Calculated properties

[DFT (r2SCAN)] IrCo₂ in P3̄m1, uniaxial strain ∥ [0001]: -2.4% (remark: not the ground state): density of states within about 0.2 eV of the Fermi energy = 1.013 states/eV per atom, avg. Fermi velocity vF = 3.774 10⁵ m/s, spin polarisation in the vicinity of the Fermi level = -55.95 %, max. atomic spin moment ms = 2.012 Bohr magnetons
[DFT-LDA] TiCu in P6̄m2: density of states within about 0.2 eV of the Fermi energy = 0.973 states/eV per atom, avg. Fermi velocity vF = 3.137 10⁵ m/s